ditungsten boride (No. 70); r2SCAN; bulk modulus 347 GPa
Fe3CoN4 (No. 215); r2SCAN; density 5.52 g/cm³; energy above competing phases 80 meV/atom; cohesive energy 4.79 eV/atom; states at Fermi level 0.23 per eV per atom
NiPd6Sb (P4/nmm); r2SCAN (remark: the magnetic order is undecided); largest atomic moment 1.02 μB; magnetisation 0.00 T; size of the spin polarisation at Fermi level 0.00 %; lead of parallel spins over the best other order -3 meV per magnetic atom
InCs5Te4 (No. 121); r²SCAN+rVV10; density 2.78 g/cm³; cohesive energy 2.68 eV/atom
Tl2Sb2SeS3 (P-1), (2-10) surface; r2SCAN; surface energy 0.12 J/m2
Al2O3 (R-3m); r2SCAN; energy of formation -3.03 eV/atom; vs experimental value: Al2O3 (phase not stated): formation enthalpy = -1677 kJ/mol (298 K)
chalcopyrite cadmium tin arsenide (101) (No. 122); r²SCAN+rVV10; surface energy 0.69 J/m2
Re2CuLaO6 (No. 155); HSE06; net moment 0.00 μB/atom
AsTe (No. 14); r²SCAN+rVV10; density 5.40 g/cm³; energy above competing phases 54 meV/atom; cohesive energy 2.73 eV/atom
Nb3TiYCa3O12 (No. 7); r2SCAN; net moment 0.00 μB/atom
AlMn2CrNb3Si2 (No. 38), double counting: fixed, bands: r2scan, kelvin: 600; r²SCAN+DMFT at 600 K with a fixed double counting, paramagnetic; paramagnet's gap by DMFT 0.0 eV; paramagnet's largest lasting local moment along one axis by DMFT 1.10 μB; largest instantaneous local moment along one axis by DMFT 2.27 μB
WTi2CoN5 (No. 12); r2SCAN (remark: the magnetic order is undecided); net moment 0.07 μB/atom
Hf2MnCaSe6 (No. 19); r2SCAN (remark: the magnetic order is undecided); largest atomic moment 4.36 μB; magnetisation 0.00 T; lead of parallel spins over the best other order -3 meV per magnetic atom
CuGe2Sb2 (P3m1); r²SCAN+rVV10; volume 25.6 Å³/atom
Cu5O4F (P-1); HSE06; largest atomic moment 0.72 μB; magnetisation 0.00 T; lead of parallel spins over the best other order -15 meV per magnetic atom
IrFeO3 (No. 194); r2SCAN; energy of formation -1.10 eV/atom
AlGa2Rh5V2 (No. 166); r2SCAN; shear modulus 78 GPa; Young's modulus 209 GPa
La2Ni2Te5 (C2); r²SCAN+rVV10 (remark: the magnetic order is undecided); largest atomic moment 0.13 μB; magnetisation 0.00 T; size of the spin polarisation at Fermi level 4 %; lead of parallel spins over the best other order 1 meV per magnetic atom
Na2WO4 (P63/mmc); r²SCANh; energy of formation -2.29 eV/atom; vs experimental value: Na2WO4 (Fd-3m): formation enthalpy = -1543.9 kJ/mol
PtRh5Co4 (No. 164); r2SCAN; bulk modulus 252 GPa
Co2Sb2O5 (No. 55); r²SCAN+U+rVV10; volume 13.7 Å³/atom
AlSnO2 (P-3); r²SCAN+rVV10; net moment 0.00 μB/atom
AuCrF3 (P1); r²SCAN+U; volume 13.2 Å³/atom
NiCo2 (No. 164), transition: Curie; r²SCAN linear response, Monte Carlo; Curie temperature by linear response 1821 K
MoNbAlO7 (No. 14), NM calculation; r²SCAN+rVV10; volume 10.8 Å³/atom
HfPtBa2O6 (No. 225); r2SCAN; energy of formation -2.70 eV/atom
Re2SrBaO6 (311) (No. 225); r2SCAN (remark: may be polar); surface energy 1.41 J/m2
Ag4CoS3 (R-3); r²SCAN+rVV10; net moment 0.00 μB/atom
ScHo2Ge2 (No. 127); r2SCAN; energy of formation -0.93 eV/atom
RuNi3MgLi3O8 (No. 35); r²SCAN+U; net moment 0.00 μB/atom
Mg4Si (P-421c); r2SCAN; volume 21.6 Å³/atom
TaAl2CaS6 (No. 4); r2SCAN; volume 23.8 Å³/atom